Calculations on rhombohedral TlRhF6 in No. 148 with r2SCAN0 yield a theoretical direct gap Eg,dir of 4.467 eV.
With HSE06, we obtain for cubic HfCu2Al in No. 225 (on the lattice of TiCu2Al) a theoretical band gap of 0.00 eV.
With MS2, we obtain for cubic LuRu2 in No. 227 (remark: doubtful: it includes the strain energy of another functional's geometry) an E_f of -0.28 eV/atom.
With TASK, we obtain for CuMn2InS4 in I-42m a max. atomic spin moment ms of 4.388 μB.